First-principles data

At the r²SCAN+rVV10 level, Sn₂Zn₂As₃P (C2, monoclinic) shows a principal EFG component Vzz at the P site of -6.24 ×10²¹ V/m² and an EFG asymmetry parameter η at the P site of 0.71.
According to r²SCAN+rVV10, C₆H₆N₉Na₃O₃ (P6̄2c, hexagonal) has a principal EFG component Vzz at the Na site of -0.58 ×10²¹ V/m², an EFG asymmetry parameter η at the Na site of 0.75, an abs(CQ) for Na of 1.47 MHz, a highest Na NQR frequency of 0.802 MHz, a principal EFG component Vzz at the O site of -13.8 ×10²¹ V/m² and an EFG asymmetry parameter η at the O site of 0.83.
At the r2SCAN meta-GGA level, GaNi₄Ge₃ (Pmc2₁, orthorhombic) shows a principal EFG component Vzz at the Ga site of 6.88 ×10²¹ V/m², an EFG asymmetry parameter η at the Ga site of 0.96, an abs(CQ) for Ga of 28.5 MHz and a highest Ga NQR frequency of 16.3 MHz.
According to r2SCAN meta-GGA, AuSnNb2S4 (P-3m1) has a principal EFG component Vzz at the Sn site of 15.8 ×10²¹ V/m², an EFG asymmetry parameter η at the Sn site of 0.00, a principal EFG component Vzz at the Nb site of -5.28 ×10²¹ V/m², an EFG asymmetry parameter η at the Nb site of 0.00, an abs(CQ) for Nb of 40.9 MHz and a highest Nb NQR frequency of 6.82 MHz.
According to r²SCAN+U, NiCu₃O₆ (Cmmm, orthorhombic) has a principal EFG component Vzz at the Ni site of 9.39 ×10²¹ V/m², an EFG asymmetry parameter η at the Ni site of 0.25, an abs(CQ) for Ni of 36.8 MHz and a highest Ni NQR frequency of 18.6 MHz.
According to r²SCAN+rVV10, HgCs₂Br (Cmcm, orthorhombic) has a principal EFG component Vzz at the Br site of -0.96 ×10²¹ V/m², an EFG asymmetry parameter η at the Br site of 0.46, an abs(CQ) for Br of 7.19 MHz and a highest Br NQR frequency of 3.72 MHz.
At the r²SCAN+rVV10 level, Ta₂CTe₂ (R3̄m, rhombohedral) shows a principal EFG component Vzz at the Ta site of -4.31 ×10²¹ V/m², an EFG asymmetry parameter η at the Ta site of 0.00, an abs(CQ) for Ta of 330 MHz, a highest Ta NQR frequency of 70.8 MHz, a principal EFG component Vzz at the C site of -0.04 ×10²¹ V/m² and a principal EFG component Vzz at the Te site of -14.8 ×10²¹ V/m².
According to r2SCAN meta-GGA, Rh₂CaP₂ (I4/mmm, tetragonal) has a principal EFG component Vzz at the Ca site of -0.77 ×10²¹ V/m², an EFG asymmetry parameter η at the Ca site of 0.00, an abs(CQ) for Ca of 0.760 MHz, a highest Ca NQR frequency of 0.163 MHz, a principal EFG component Vzz at the Rh site of -0.57 ×10²¹ V/m² and an EFG asymmetry parameter η at the Rh site of 0.00.
At the r2SCAN meta-GGA level, Au₆TiMg (C2/m, monoclinic) shows a principal EFG component Vzz at the Mg site of 0.38 ×10²¹ V/m², an EFG asymmetry parameter η at the Mg site of 0.30, an abs(CQ) for Mg of 1.82 MHz, a highest Mg NQR frequency of 0.537 MHz, a principal EFG component Vzz at the Ti site of 1.76 ×10²¹ V/m² and an EFG asymmetry parameter η at the Ti site of 0.63.
According to r2SCAN meta-GGA, Ti4C2BiSb (P-6m2) has a principal EFG component Vzz at the Sb site of -28.2 ×10²¹ V/m², an EFG asymmetry parameter η at the Sb site of 0.00, an abs(CQ) for Sb of 370 MHz and a highest Sb NQR frequency of 111 MHz.
According to r2SCAN meta-GGA, Pd₅IrTi₂ (Pbam, orthorhombic) has a principal EFG component Vzz at the Ti site of 0.70 ×10²¹ V/m², an EFG asymmetry parameter η at the Ti site of 0.73, an abs(CQ) for Ti of 4.19 MHz and a highest Ti NQR frequency of 0.848 MHz.
According to r²SCAN+U, double perovskite MnNiY₂O₆ has a principal EFG component Vzz at the Y site of -7.15 ×10²¹ V/m², an EFG asymmetry parameter η at the Y site of 0.28, a principal EFG component Vzz at the Ni site of -1.60 ×10²¹ V/m², an EFG asymmetry parameter η at the Ni site of 0.54, an abs(CQ) for Ni of 6.27 MHz and a highest Ni NQR frequency of 3.28 MHz.